Computed values

With LDA against the same mixture, we obtain for NaLa3CdO6 (R-3c) (compare: mixture) an E(compound) − E(competing-phase mixture) in DFT-LDA of 29 meV per atom.

Calculations on Ba2LuO3F (P4/nmm) with HSEsol yield a calculated direct gap Eg^dir of 4.88 eV, a D_calc of 6.88 g/cm³ and an energy relative to the most stable decomposition products of 28 meV per atom.

Calculations on (S4)(BBr4)2 (P-1) with r2SCAN+rVV10 yield a cell volume per atom of 27.4 Å³/atom.

Calculations on Y2Pt3Al2 (Pbam) with r2SCAN meta-GGA yield a cell volume per atom of 18.7 Å³/atom.